Computed values

crystal & space group & case & functional & remark & result \\
\hline
tetragonal LaFeSi & P4/nmm & -0.5% [110] uniaxial strain & PBEsol & - & volume per atom 19 Å3/atom \\
orthorhombic HfTiO4 & Pmn2_1 & -1.2% isotropic strain within the (010) plane & MACE-MPA-0 (machine-learned potential) & - & volume per atom 19 Å3/atom \\
tetragonal Mn2Tc2O7 & I4_1/amd & - & PBE+U & - & largest on-site spin moment 4.620 μ_B \\
orthorhombic TiW & Cmmm & shear strain of +2.4% between the [010] and [100] directions & EAM (force field) & - & min. optical phonon freq. at Γ (imag. as negative) 99.34 1/cm \\
hexagonal MgZnO2 & P-6m2 & -1% isotropic strain within the (10-10) plane & LDA & - & volume per atom 11 Å3/atom \\
tetragonal SrTi2SnO6 & P4/mmm & - & PBEsol & - & volume per atom 12 Å3/atom \\
rhombohedral CuGaS2 & R-3m & +1.5% isotropic strain within the (0001) plane & r2SCAN & - & average DOS within approximately ±0.2 eV of the Fermi level 0.286 states/eV per atom; avg. Fermi velocity v_F 3.879 10⁵ m/s; strain energy per atom 4.217 meV per atom; average in-plane normal stress (+ tensile, − compressive) 2.922 GPa \\
trigonal GaAlN2 & P3m1 & - & SevenNet-0 (machine-learned potential) & without LO-TO splitting & maximum zone-center phonon frequency (no LO-TO splitting) 660 1/cm \\
orthorhombic MgFeCr4O8 & Imm2 & - & PBEsol & doubtful: it includes the strain energy of another functional's geometry & formation enthalpy -2.0 eV/atom \\
tetragonal ReMoO6 & P4mm & - & PET-OMAD-S (machine-learned potential) & - & shear modulus (VRH average) 110.0 GPa; polycrystalline Young's modulus (Hill) 283.4 GPa; elastic constant C11 371.9 GPa; elastic constant C12 239.0 GPa; elastic constant C13 100.4 GPa; elastic constant C33 396.8 GPa \\
monoclinic Hf2Ti3N5 & C2/m & +2% isotropic strain within the (001) plane & r2SCAN & doubtful: the average over energy may be far from the value at the Fermi level itself, and can even change the other way & average DOS within approximately ±0.2 eV of the Fermi level 0.406 states/eV per atom \\
AgAlTe2 & I-42d & +0.75% biaxial strain in the (001) plane & PBE & doubtful & ε_∞ (isotropic average) 8.837; static refractive index n(0) averaged over directions 2.973 \\